With GGA-PBEsol, we obtain for GaAlBP₃ (space group Cm, monoclinic) (remark: without LO-TO splitting) an ω_max(Γ) of 690 cm^-1.
Calculations on Ca₅N₂SeS (space group Cm, monoclinic) with GGA-PBEsol yield a mean atomic volume of 21 Å³/atom.
With GGA-PBEsol, we obtain for LaMn₂GeSi (space group I4mm, tetragonal) (↑↓↑↓ spin stacking of (110) planes) a net magnetic moment μ of 0.0 Bohr magnetons per atom.
Calculations on beta-beryllium oxide ([100] axis strained uniaxially by -3%) with r²SCAN yield a me* of 0.58 m₀.
Calculations on ZnHgGe2P3As (space group P1) with r²SCAN yield a cell length a of 5.625 angstrom, a unit cell dimension b of 5.650 angstrom, a c lattice constant of 6.755 angstrom, a volumetric mass density of 5.524 g/cm3 and a mean NN distance of 2.375 angstrom.
Calculations on strontium copper oxychloride (space group I4/mmm, tetragonal) with DFT-LDA yield a formation energy of -2.5 eV atom⁻¹.
With optB88-vdW, we obtain for Mg₄Cd₂STe₅ (space group P3m1, trigonal) (remark: doubtful: it includes the strain energy of another functional's geometry) a formation energy of -0.7 eV atom⁻¹.
With BEEF-vdW, we obtain for LaFeSe₃ (space group Pnma, orthorhombic) (non-spin-polarized) a calculated bandgap of 0.0 eV.
Calculations on TiCoPtAl (space group F4̄3m, cubic) ([001] axis strained uniaxially by -2.4%) with PET-OMat-S (machine-learned potential) yield a strain-induced change in total energy of 3.342 meV per atom and a longitudinal stress in uniaxial tension (+) or compression (−) of -3.163 GPa.
With GGA-PBEsol, we obtain for PdCoPt4 (space group Pmmm) (on the lattice of PdCoNi4) a mean NN distance of 2.459 angstrom and a mean bond length between the Pt site and its 12 nearest neighbours of 2.510 angstrom.
Calculations on HfCu4Zn (space group F-43m) (-1% uniaxial strain along [110]) with PET-OMat-S (machine-learned potential) yield a mean atomic volume of 14 Å³/atom.
Calculations on MnCo₄Al₅ (space group P4/mmm, tetragonal) (lattice fixed to that of MnCo₄Ga₅) with GGA-PBEsol yield a mean NN distance of 2.466 angstrom and an average Al-site bond length (first coordination sphere) of 2.550 angstrom.
With mTASK, we obtain for SrNb₆O₁₆ (space group Amm2, orthorhombic) a calculated bandgap of 2.9 eV.
With MACE-MPA-0 (machine-learned potential), we obtain for Ca6HfS8 (space group Fm-3m) (-3% uniaxial strain along [111]) a strain-induced change in total energy of 4.924 meV per atom and a longitudinal stress in uniaxial tension (+) or compression (−) of -2.110 GPa.
Calculations on Fe₂Co₉Pd (space group P3m1, trigonal) ([0001] axis strained uniaxially by +2%) with MACE-MPA-0 (machine-learned potential) yield a strain-induced change in total energy of 3.936 meV per atom and a longitudinal stress in uniaxial tension (+) or compression (−) of 5.331 GPa.
With r²SCAN, we obtain for Hf₅Os₄Co (space group P4/mmm, tetragonal) (biaxially strained by +3% in the (001) plane, cell otherwise fixed) (remark: doubtful) a density of states within about 0.2 eV of the Fermi energy of 0.298 states/eV per atom.
Calculations on Mg4SSe2Te (space group C222) (+0.8% uniaxial strain along [001]) with TASK yield a calculated minimum direct energy gap of 4.433 eV.
With GGA-PBEsol, we obtain for Sc₃CuO (space group Cmcm, orthorhombic) ([100] axis strained uniaxially by +1%) a calculated bandgap of 0.0 eV.
With HISS, we obtain for NbMnIn (space group P63/mmc) (remark: doubtful) a degree of spin polarisation around EF of 6.58 %.
With r²SCAN, we obtain for Sc₄InAl₂N₇ (space group R3̄m, rhombohedral) (at 3 GPa) a volumetric strain of -1.308 %.
With rev-vdW-DF2, we obtain for AuBi (space group Pmma, orthorhombic) a volumetric mass density of 13.54 g/cm3, a mean NN distance of 2.921 angstrom, a cell length a of 5.962 angstrom, a unit cell dimension b of 4.248 angstrom and an average Au-site bond length (first coordination sphere) of 3.112 angstrom.
Calculations on ZnFe₂Se₄ (space group C2/m, monoclinic) with r²SCAN (remark: doubtful: the cell isn't fully relaxed) yield a lowest zone-center optical phonon frequency (negative if imaginary) of -459.7 cm^-1.
Calculations on Mg₂CdHgTe₄ (space group I4̄, tetragonal) (under biaxial strain of -3% in the (001) plane) with HSE yield a me* of 0.14 m₀.
With r²SCAN, we obtain for Cu₅SnSi (space group P4/mmm, tetragonal) (-3% [110] uniaxial strain, lateral dimensions fixed) a density of states within about 0.2 eV of the Fermi energy of 0.268 states/eV per atom, a strain-induced change in total energy of 7.793 meV per atom and a longitudinal stress in uniaxial tension (+) or compression (−) of -5.907 GPa.